{"formula": "Li3MnAsO6", "sg": "C2", "xc": "r2SCAN+U shifted to the HSE06 gap", "direct absorption edge (α = 1 μm⁻¹) [eV]": 4.45, "calculated absorption onset relative to the band gap [eV]": 0.07, "direct absorption edge (α = 10 μm⁻¹) [eV]": 4.50, "589 nm absorption coefficient due to k-conserving transitions [per μm]": 0.00, "photovoltaic efficiency limit of a 0.5 μm film from direct optical transitions [%]": 0.0}
{"formula": "In3Al2F9", "sg": "R-3c", "xc": "r2SCAN shifted to the HSE06 gap", "direct absorption edge (α = 1 μm⁻¹) [eV]": 4.78, "calculated absorption onset relative to the band gap [eV]": 0.11, "direct absorption edge (α = 10 μm⁻¹) [eV]": 4.82, "589 nm absorption coefficient due to k-conserving transitions [per μm]": 0.00, "photovoltaic efficiency limit of a 0.5 μm film from direct optical transitions [%]": 0.0}
{"formula": "BaSrZn2F8", "sg": "I-4", "xc": "r2SCAN shifted to the HSE06 gap", "direct absorption edge (α = 1 μm⁻¹) [eV]": 7.70, "calculated absorption onset relative to the band gap [eV]": 0.27, "direct absorption edge (α = 10 μm⁻¹) [eV]": 8.55, "589 nm absorption coefficient due to k-conserving transitions [per μm]": 0.00, "photovoltaic efficiency limit of a 0.5 μm film from direct optical transitions [%]": 0.0}
{"formula": "RbUSbO6", "sg": "Imma", "xc": "r2SCAN shifted to the HSE06 gap", "direct absorption edge (α = 1 μm⁻¹) [eV]": 4.13, "calculated absorption onset relative to the band gap [eV]": 0.80, "direct absorption edge (α = 10 μm⁻¹) [eV]": 4.30, "589 nm absorption coefficient due to k-conserving transitions [per μm]": 0.00, "photovoltaic efficiency limit of a 0.5 μm film from direct optical transitions [%]": 0.1}
{"formula": "C22H24N4NiO8", "sg": "P-1", "xc": "r2SCAN+rVV10 shifted to the HSE06 gap", "direct absorption edge (α = 1 μm⁻¹) [eV]": 4.11, "calculated absorption onset relative to the band gap [eV]": 0.00, "direct absorption edge (α = 10 μm⁻¹) [eV]": 4.22, "589 nm absorption coefficient due to k-conserving transitions [per μm]": 0.00, "photovoltaic efficiency limit of a 0.5 μm film from direct optical transitions [%]": 0.0}
{"formula": "Ba4Mn2O7", "sg": "Cmce", "xc": "r2SCAN+U shifted to the HSE06 gap", "direct absorption edge (α = 1 μm⁻¹) [eV]": 3.20, "calculated absorption onset relative to the band gap [eV]": 0.02, "direct absorption edge (α = 10 μm⁻¹) [eV]": 3.29, "589 nm absorption coefficient due to k-conserving transitions [per μm]": 0.00, "photovoltaic efficiency limit of a 0.5 μm film from direct optical transitions [%]": 2.8}
{"formula": "La(CN2)F", "sg": "Cmcm", "xc": "r2SCAN shifted to the HSE06 gap", "direct absorption edge (α = 1 μm⁻¹) [eV]": 4.72, "calculated absorption onset relative to the band gap [eV]": 0.77, "direct absorption edge (α = 10 μm⁻¹) [eV]": 5.06, "589 nm absorption coefficient due to k-conserving transitions [per μm]": 0.00, "photovoltaic efficiency limit of a 0.5 μm film from direct optical transitions [%]": 0.0}
{"formula": "C16H19NO3", "sg": "P-1", "xc": "r2SCAN+rVV10 shifted to the HSE06 gap", "direct absorption edge (α = 1 μm⁻¹) [eV]": 4.86, "calculated absorption onset relative to the band gap [eV]": 0.06, "direct absorption edge (α = 10 μm⁻¹) [eV]": 4.88, "589 nm absorption coefficient due to k-conserving transitions [per μm]": 0.00, "photovoltaic efficiency limit of a 0.5 μm film from direct optical transitions [%]": 0.0}